Relaxed structures from a DFT study of Ag on Ta's site in Ta2O5 (C2/c)

They can include metastable forms and reference structures, such as a clean host or a free molecule. Learned potentials proposed many of the starting structures, and made any amorphous part.

A periodic cell (1 Ag, 50 O and 19 Ta atoms, charge +1, atomic moments summing to 1 μB), relaxed in r2SCAN with forces of up to 0.57 eV/Å left:
70
Lattice="6.4114 -7.3006 0.0282 -7.7548 -2.4335 5.341 -5.068 -7.3006 -5.3974" pbc="T T T"
O 0.982 -13.868 -4.463
Ta -0.986 -13.414 -4.061
Ta -3.648 -10.829 -3.98
Ag -3.396 -6.085 -3.907
O -1.759 -10.106 -3.36
O -1.772 -14.962 -3.328
O 2.125 -11.821 -2.859
O -4.259 -9.367 -2.892
O -0.765 -12.438 -2.534
O -7.157 -10.023 -2.535
O -0.775 -7.605 -2.495
O -3.281 -11.78 -2.079
O 3.178 -9.369 -1.981
O -3.229 -6.98 -1.707
Ta -1.339 -10.857 -1.419
Ta -7.831 -8.56 -1.416
O -6.078 -7.772 -1.413
Ta -1.433 -6.099 -1.372
Ta -4.148 -13.228 -1.32
O -6.021 -12.808 -1.296
Ta 2.186 -10.977 -1.29
O 0.398 -10.194 -1.291
Ta 2.122 -6.065 -1.29
O 0.364 -5.373 -1.279
Ta -4.291 -8.467 -1.232
O -8.801 -11.902 -0.709
O -2.432 -9.401 -0.683
O 3.942 -6.926 -0.675
O -2.406 -4.481 -0.663
O -2.597 -14.35 -0.64
O -6.567 -15.272 -0.152
O -4.931 -10.045 -0.164
O -4.929 -5.15 -0.181
O 1.428 -2.735 -0.222
O 1.486 -7.519 -0.061
O -7.696 -14.363 0.091
O -1.485 -11.935 0.073
O -7.774 -9.462 0.164
O -1.373 -7.018 0.245
O -1.387 -2.076 0.162
O -10.25 -10.2 0.534
O -4.002 -12.622 0.664
O -3.962 -7.687 0.733
O 2.533 -5.141 0.702
O -3.915 -2.756 0.708
Ta -8.534 -10.953 1.25
Ta -2.061 -3.563 1.198
O -6.742 -11.694 1.307
O -0.342 -9.302 1.329
Ta -2.115 -8.531 1.251
O -6.739 -6.818 1.27
Ta -8.518 -6.096 1.266
Ta -4.99 -11.002 1.415
Ta 1.396 -8.584 1.442
Ta -5.001 -6.099 1.387
O -0.306 -4.339 1.378
O -3.132 -10.095 1.993
O -3.043 -5.202 1.955
O -9.355 -7.619 2.086
O -5.668 -9.486 2.508
O -5.55 -4.607 2.509
O 0.783 -7.103 2.657
O -2.113 -7.608 2.843
O -8.48 -5.093 2.8
O -4.587 -6.951 3.35
O -4.586 -2.101 3.351
Ta -2.763 -5.955 3.725
Ta -2.777 -10.876 3.9
O -0.972 -10.218 3.961
Ta -5.634 -3.614 4.099

The host's own cell (Ta2O5), relaxed in HSE06 with the lattice held:
{"group": "C2/c", "cell": {"a": 12.823, "b": 4.867, "c": 5.535, "beta": 103.8}, "sites": [["O", "4e", 0, 0.1079, 0.75], ["O", "8f", 0.1113, 0.4464, 0.4778], ["O", "8f", 0.2048, 0.0695, 0.1265], ["Ta", "8f", 0.1406, 0.2472, 0.7668]]}

A periodic cell (1 Ag, 50 O and 19 Ta atoms, charge +4), relaxed in HSE06 with forces of up to 0.32 eV/Å left:
70
Lattice="6.4114 -7.3006 0.0282 -7.7548 -2.4335 5.341 -5.068 -7.3006 -5.3974" pbc="T T T"
O 1.097 -13.741 -4.491
Ta -1.092 -13.438 -4.043
Ta -3.653 -10.78 -3.954
Ag -3.329 -6.069 -3.834
O -1.8 -14.979 -3.302
O -1.755 -10.089 -3.343
O -4.232 -9.303 -2.877
O 2.235 -11.927 -2.839
O -0.749 -12.446 -2.575
O -7.19 -10.023 -2.548
O -0.838 -7.58 -2.483
O -3.272 -11.78 -2.101
O 3.167 -9.399 -1.996
O -3.263 -6.982 -1.61
Ta -4.162 -13.224 -1.366
Ta -1.344 -10.85 -1.442
Ta -7.87 -8.592 -1.408
O -6.106 -7.838 -1.376
O -6.037 -12.824 -1.313
O 0.417 -10.261 -1.331
Ta -1.295 -6.055 -1.311
Ta 2.195 -6.093 -1.307
O 0.439 -5.346 -1.281
Ta 2.195 -11.006 -1.247
Ta -4.395 -8.623 -1.138
O -8.814 -11.888 -0.691
O -2.435 -9.436 -0.659
O -2.38 -4.497 -0.66
O -2.65 -14.371 -0.635
O 4.009 -6.891 -0.65
O -4.962 -10.141 -0.158
O -4.934 -5.154 -0.168
O 1.459 -2.684 -0.184
O 1.536 -7.505 -0.061
O -6.555 -15.173 -0.035
O -1.504 -11.965 0.043
O -7.606 -14.403 0.107
O -1.39 -2.028 0.145
O -7.792 -9.483 0.169
O -1.371 -7.019 0.237
O -4.034 -12.649 0.648
O -10.288 -10.09 0.581
O -3.962 -7.663 0.648
O -3.922 -2.762 0.639
O 2.534 -5.126 0.708
Ta -8.534 -6.068 1.186
Ta -2.041 -3.495 1.168
Ta -8.536 -10.934 1.267
O -0.347 -9.28 1.302
Ta -2.109 -8.536 1.257
O -6.776 -6.82 1.261
O -6.766 -11.705 1.359
Ta 1.385 -8.577 1.425
Ta -5.053 -6.107 1.387
O -0.303 -4.277 1.371
Ta -5.013 -11.075 1.474
O -3.05 -5.163 1.927
O -3.149 -10.082 1.998
O -9.414 -7.683 2.075
O -5.648 -9.497 2.506
O -5.574 -4.619 2.51
O 0.784 -7.099 2.632
O -2.129 -7.587 2.83
O -8.518 -5.12 2.756
O -4.555 -6.946 3.321
O -4.605 -2.118 3.327
Ta -2.772 -5.882 3.625
Ta -2.745 -10.897 3.849
O -0.971 -10.225 3.953
Ta -5.628 -3.628 4.076

The host's own cell (Ta2O5), relaxed in DD-RSH-CAM with the lattice held:
{"group": "C2/c", "cell": {"a": 12.823, "b": 4.867, "c": 5.535, "beta": 103.8}, "sites": [["O", "4e", 0, 0.1146, 0.75], ["O", "8f", 0.1128, 0.4485, 0.4814], ["O", "8f", 0.2046, 0.0676, 0.1251], ["Ta", "8f", 0.141, 0.2483, 0.7681]]}

A periodic cell (1 Ag, 50 O and 19 Ta atoms, charge +4), relaxed in DD-RSH-CAM with forces of up to 0.42 eV/Å left:
70
Lattice="6.4114 -7.3006 0.0282 -7.7548 -2.4335 5.341 -5.068 -7.3006 -5.3974" pbc="T T T"
O 1.109 -13.704 -4.498
Ta -1.101 -13.432 -4.049
Ta -3.651 -10.775 -3.942
Ag -3.312 -6.032 -3.856
O -1.798 -14.966 -3.295
O -1.753 -10.077 -3.341
O 2.251 -11.924 -2.834
O -4.218 -9.334 -2.832
O -0.762 -12.437 -2.592
O -7.201 -10.004 -2.569
O -0.907 -7.571 -2.502
O -3.271 -11.785 -2.112
O 3.163 -9.416 -2.005
O -3.23 -7.024 -1.68
Ta -1.349 -10.851 -1.451
Ta -4.157 -13.22 -1.369
Ta -7.878 -8.589 -1.418
O -6.102 -7.869 -1.357
O -6.035 -12.847 -1.314
O 0.414 -10.299 -1.321
Ta -1.295 -6.061 -1.309
Ta 2.209 -6.1 -1.299
O 0.442 -5.391 -1.285
Ta 2.196 -11.02 -1.239
Ta -4.404 -8.651 -1.1
O -8.809 -11.889 -0.685
O -2.384 -4.517 -0.66
O -2.647 -14.364 -0.638
O -2.429 -9.434 -0.647
O 4.009 -6.897 -0.64
O -4.894 -5.182 -0.168
O 1.477 -2.66 -0.156
O -4.95 -10.158 -0.14
O -6.567 -15.158 -0.03
O -1.522 -11.97 0.017
O 1.553 -7.501 -0.042
O -7.615 -14.412 0.097
O -1.416 -2.049 0.12
O -7.8 -9.486 0.15
O -1.378 -7.023 0.233
O -4.033 -12.643 0.64
O -10.282 -10.06 0.554
O -3.928 -2.764 0.63
O -3.977 -7.681 0.673
O 2.537 -5.122 0.704
Ta -8.553 -10.925 1.245
Ta -8.537 -6.058 1.178
Ta -2.052 -3.493 1.164
O -0.349 -9.246 1.313
Ta -2.118 -8.523 1.257
O -6.772 -6.784 1.262
O -6.778 -11.659 1.378
Ta 1.386 -8.573 1.432
Ta -5.046 -6.112 1.399
O -0.305 -4.24 1.366
Ta -5.016 -11.084 1.494
O -3.043 -5.158 1.945
O -3.149 -10.076 2.015
O -9.407 -7.663 2.063
O -5.631 -9.507 2.527
O -5.553 -4.626 2.523
O 0.799 -7.097 2.641
O -8.529 -5.108 2.737
O -2.142 -7.577 2.826
O -4.558 -6.948 3.323
O -4.603 -2.121 3.317
Ta -2.769 -5.887 3.63
Ta -2.745 -10.9 3.838
O -0.974 -10.251 3.956
Ta -5.628 -3.627 4.079

A periodic cell (1 Ag, 50 O and 19 Ta atoms), relaxed in DD-RSH-CAM with forces of up to 0.32 eV/Å left:
70
Lattice="6.4114 -7.3006 0.0282 -7.7548 -2.4335 5.341 -5.068 -7.3006 -5.3974" pbc="T T T"
Ta -0.66 -13.427 -4.126
Ta -3.6 -10.951 -3.988
O -5.369 -6.81 -4.033
Ag -3.534 -6.099 -3.786
O -1.758 -14.934 -3.374
O -1.784 -10.051 -3.37
O 2.103 -11.933 -2.784
O -4.264 -9.469 -2.811
O -0.788 -12.403 -2.599
O -7.219 -9.992 -2.606
O -0.815 -7.538 -2.577
O -3.274 -11.795 -2.057
O 3.125 -9.42 -2.009
O -3.272 -6.971 -1.82
Ta -1.418 -10.926 -1.476
Ta -7.869 -8.515 -1.496
O -6.069 -12.746 -1.356
O -6.098 -7.854 -1.357
Ta -1.409 -6.069 -1.409
Ta -4.262 -13.303 -1.343
O 0.356 -10.285 -1.33
O 0.365 -5.41 -1.324
Ta 2.132 -10.969 -1.225
Ta -4.335 -8.568 -1.24
Ta 2.144 -6.074 -1.215
O -2.567 -14.311 -0.678
O -8.869 -11.835 -0.709
O -2.452 -9.412 -0.676
O -2.443 -4.532 -0.674
O 3.975 -6.968 -0.642
O -5.027 -14.929 -0.386
O -4.956 -10.02 -0.119
O 1.486 -7.569 -0.127
O -4.94 -5.125 -0.112
O 1.457 -2.671 -0.121
O -7.844 -14.359 0.07
O -1.498 -11.938 0.056
O -7.876 -9.463 0.064
O -1.452 -7.042 0.125
O -1.472 -2.187 0.092
O -3.989 -12.523 0.64
O -10.356 -10.079 0.6
O -3.951 -2.769 0.638
O -3.968 -7.642 0.679
O 2.459 -5.172 0.662
Ta -8.567 -10.917 1.203
Ta -2.131 -8.537 1.248
Ta -8.558 -6.078 1.181
Ta -2.114 -3.665 1.242
O -6.771 -11.598 1.316
O -0.332 -9.163 1.348
O -6.77 -6.731 1.298
Ta -4.998 -10.983 1.445
Ta 1.448 -8.506 1.438
Ta -4.982 -6.092 1.435
O -0.328 -4.297 1.353
O -3.132 -10.074 2.004
O -9.531 -7.642 2.009
O -3.119 -5.194 2.002
O 0.843 -6.972 2.497
O -5.599 -9.484 2.57
O -5.601 -4.614 2.575
O -8.572 -5.127 2.732
O -2.15 -7.547 2.779
O -4.616 -6.964 3.345
O -4.639 -2.085 3.316
Ta -2.8 -10.951 3.917
Ta -2.805 -6.075 3.931
O -1.028 -10.293 3.985
Ta -5.661 -3.599 4.11
